crystal & space group & functional & electron effective mass m* [m₀] \\
\hline
rhombohedral Mg$_3$IO$_6$ & R$\bar{3}$ & r2SCAN meta-GGA & 1.50 \\
Li2ZnI4 & Pnma & r2SCAN+rVV10 & 0.76 \\
hexagonal La$_3$AlVS$_7$ & P6$_3$ & r2SCAN meta-GGA & 5.50 \\
rhombohedral SrSiF$_6$ & R$\bar{3}$ & r2SCAN meta-GGA & 0.56 \\
orthorhombic RbPdAlF$_6$ & Pnma & r2SCAN meta-GGA & 47.00 \\
rhombohedral PbZnF$_6$ & R$\bar{3}$ & r2SCAN meta-GGA & 0.67 \\
monoclinic Sr$_4$CeHfO$_8$ & P2/m & r2SCAN meta-GGA & 25.00 \\
rhombohedral Sr$_3$ZnRhO$_6$ & R$\bar{3}$c & HSE06 hybrid DFT & 4.50 \\
monoclinic K$_3$PmDy$_2$Se$_6$ & C2/m & r2SCAN+rVV10 & 0.52 \\
tetragonal NpO$_2$Br$_2$ & I4/mmm & r2SCAN+rVV10 & 2.30 \\
monoclinic Fr$_4$KP$_4$ & Cm & r2SCAN+rVV10 & 1.10 \\
Na2CuP2O7 & P21/c & r2SCAN meta-GGA & 8.90 \\
monoclinic Li$_3$YBi$_2$S$_6$ & C2/m & r2SCAN meta-GGA & 0.52 \\
CsSr2UO5 & Immm & r2SCAN+U & 2.00 \\
AcPdBr & P-3m1 & r2SCAN+rVV10 & 2.90 \\
cubic Fr$_3$RhH$_6$ & Fm$\bar{3}$m & r2SCAN meta-GGA & 0.56 \\
brucite Mg(OH)2 & P-3m1 & r2SCAN+rVV10 & 0.46 \\
orthorhombic BiSF & Pnma & r2SCAN+rVV10 & 0.47 \\
Ruddlesden–Popper SrDy$_2$Al$_2$O$_7$ & - & r2SCAN meta-GGA & 0.59 \\
NaAcOSe & P4/nmm & r2SCAN meta-GGA & 0.28 \\
monoclinic Tl$_5$LaS$_4$ & C2/m & r2SCAN+rVV10 & 0.37 \\
tetragonal K$_7$O$_2$Cl$_3$ & I4/mmm & r2SCAN+rVV10 & 0.51 \\
monoclinic C$_5$H$_7$Cl$_3$N$_2$O & P2$_1$/c & r2SCAN+rVV10 & 4.40 \\
cubic MnSc$_2$O$_4$ & Fd$\bar{3}$m & r2SCAN+U & 1.00 \\
triclinic C$_{20}$H$_{34}$N$_4$O$_8$ & P$\bar{1}$ & r2SCAN+rVV10 & 7.60 \\
triclinic C$_{12}$H$_{30}$N$_4$O$_4$ & P$\bar{1}$ & r2SCAN+rVV10 & 2.40 \\
Na2Hg2PoO6 & C2/m & r2SCAN meta-GGA & 0.87 \\
monoclinic Li$_3$Ni$_2$OsO$_6$ & C2/m & r2SCAN+U & 1.90 \\
tetragonal MgAs$_4$ & P4$_1$2$_1$2 & r2SCAN meta-GGA & 1.30 \\
orthorhombic C$_{10}$H$_{10}$AuCl$_5$N$_2$ & Ibam & r2SCAN+rVV10 & 2.00 \\
monoclinic MgMn$_2$O$_4$ & Cm & r2SCAN+U & 1.90 \\
trigonal KGaThCl$_6$ & P$\bar{3}$1c & r2SCAN+rVV10 & 11.00 \\